Computed values

formula & system & functional & remark & harmonic wavenumber [cm^-1] \\
\hline
α-cristobalite SiO2(101) with 4.9 single silanols per nm² & band of the O-H stretch of hydrogen-bonded OH bonded to Si (one mode per cell) at the reacting site after the step O-Hf(C5H5)(NMe2)(OH)* + H2O → O-Hf(C5H5)(OH)2* + HNMe2 (earlier: HfCp(NMe2)3 binds at O-H and loses NMe2 as HNMe2, then H2O replaces the grafted group's NMe2 with OH, releasing HNMe2), 1.6 nm² cell & rev-vdW-DF2 & such values missed their lab check in r2SCAN+rVV10; the product may have lower forms & 3226 \\